Computed values

tantalum(V) nitride (No. 63), P at the N position, 8f Wyckoff site, 4 Ta neighbours, mean distance 2.12 Å by DD-RSH-CAM -> r_min(P–N), charge state q = +2 1.75 angstrom, off-center distance of the P dopant, charge state +2 2.23 angstrom